Calculated properties

Compound & System & Theory & Remark & Result \\
\hline
surface reaction Mo(NH$_{3}$)F(ads) → Mo(NH$_{3}$)(ads) + F(ads) on the Mo/N-terminated (001) plane of β-Mo$_{2}$N & - & rev-vdW-DF2 & this method puts whole depositions too far uphill & reaction energy E$_{rxn}$, non-interacting separate adsorbates 0.21 eV \\
amorphous indium gallium zinc oxide with an atomic ratio of In:Ga:Zn = 1:2:1 & O atom (bonded to 1 In and 2 Ga; to 1 In, 2 Ga and 1 Zn without the defect; 3.79 Å from the defect) at an O vacancy (charge 0; the missing O was bonded to 1 In and 2 Ga; nearest metals In at 1.6 Å, Ga at 1.7 Å, Ga at 2.9 Å, In at 3.1 Å and Zn at 3.4 Å) & HSE06 on r²SCAN geometries & such values missed their lab check; a learned potential made the glass; includes a lasting rearrangement of the glass & ¹⁷O NMR quadrupolar coupling parameter C_Q 5.05 MHz \\